## InGaZnO4 (amorphous), O atom (bonded to 2 In and 1 Zn; 3.21 Å from the defect) at an O vacancy (charge 0; the missing O was bonded to 1 In, 1 Ga and 1 Zn; nearest metals In at 1.8 Å, Zn at 1.9 Å, Ga at 2.3 Å, In at 2.9 Å and In at 3.5 Å)
r²SCAN results
remark: not checked against measurements; a learned potential made the glass; with the core hole its sign may differ
initial-state O 1s core-level binding energy shift relative to the O average in the defect-free film: -0.52 eV
O 1s BE shift (initial state only, same atom, defective minus pristine): 0.03 eV